[hybrid DFT (HSE06)] CaBe(CO3)2 (space group P-421m): calculated direct band gap = 7.11 eV
[DFT (r2SCAN)] Ta₂Re₂C₃ (space group #166): E_form = -0.22 eV atom⁻¹
[DFT (r2SCAN)] AlTa₃N₆ (space group #63): ρ = 8.95 g/cc, signed distance to the hull of all other phases (positive above) = 116 meV per atom, cohesion energy = 6.85 eV atom⁻¹
[DFT (r2SCAN)] CrRu3Si2 (space group P-3m1): ρ = 9.05 g/cc, signed distance to the hull of all other phases (positive above) = -3 meV per atom, cohesion energy = 5.85 eV atom⁻¹
[DFT (r2SCAN)] Ti₄Si (space group #2): V/N = 16.4 Å³ per atom
[DFT (r2SCAN)] MnCoSi (space group #189): E_form = -0.44 eV atom⁻¹
[r2SCAN+rVV10] NaMgScTe₃ (space group #160): V/N = 28.1 Å³ per atom
[hybrid DFT (HSE06)] CsK₄BaMg₈Ga₈(NO)F₄₈·2H₂O (space group #1): calculated direct band gap = 3.36 eV, bandgap calculated with spin–orbit coupling (SOC) = 3.36 eV